1. amorphous SiO2 with 4.1×10¹⁴ OH/cm², reaction RuCpEt(CO)2 → Ru(C5H5)Et(CO)* + CO (RuCpEt(CO)2 = dicarbonyl(cyclopentadienyl)(ethyl)ruthenium) at a full inhibitor layer of (dimethylamino)trimethylsilane (bound by SiMe3(NMe2) + H* → SiC3H9* + C2H7N; 2.8 per nm²), 1.45 nm² cell, gas at 10 Pa: transition-state theory on r2SCAN+rVV10 (remark: not checked against measurements; from a constrained structure, not a true saddle; one patch of a glass that a learned potential made; the slab has a lower form; with estimated vibrations) log10 of the prefactor of the reaction from the adsorbed state in s⁻¹ (250 °C) 13.1, log10 of the rate constant of the reaction from the adsorbed state in s⁻¹ (250 °C) -31.8
2. pristine Ru(0001), reaction [C5H14NSi]* + Hf(NMe2)4 → NMe2* + [C5H14NSi]Hf(NMe2)3* (Hf(NMe2)4 = tetrakis(dimethylamido)hafnium) at a full inhibitor layer of (dimethylamino)trimethylsilane (bound by SiMe3(NMe2) → SiC5H14N* + ½ H2; 1.9 per nm²), 1.57 nm² cell, gas at 10 Pa: transition-state theory on r2SCAN+rVV10 (remark: not checked against measurements; from a constrained structure, not a true saddle; with estimated vibrations) log10 of the prefactor of the reaction from the adsorbed state in s⁻¹ (250 °C) 8.6, log10 of the rate constant of the reaction from the adsorbed state in s⁻¹ (250 °C) -9.2